According to SevenNet-0 (machine-learned potential), Mg₂SiGeO₆ (R3, No. 146) has a shear modulus (Hill average) of 93.72 GPa, a Young's modulus (Hill average) of 238.8 GPa, a highest zone-centre vibration of the computed cell of 725.5 cm⁻¹, an energy of mixing from MgSiO3 and MgGeO3 in the R-3 structure of 9.122 meV/atom, a Poisson's ratio (Hill average) of 0.274 and a longitudinal speed of sound in a polycrystal of 8.417 km/s.

At the optB88-vdW level, a neutral Au-on-P antisite defect (AuP) (next to 1 Au and 3 Tl) in AuTlP₂ (R3m, No. 160) (28-atom supercell) shows a density of states within about 0.4 eV of the Fermi level of 0.501 states/eV per atom.

According to PBE, FeKSe₂ (C2/c, No. 15) (remark: not the ground state) has a net moment of 0.73 μB/atom.

According to PBE, a neutral Hg vacancy (VHg) in HgCdAsI (R3m, No. 160) (pure-element reservoirs, 28-atom supercell) has a defect formation energy of 0.85 eV.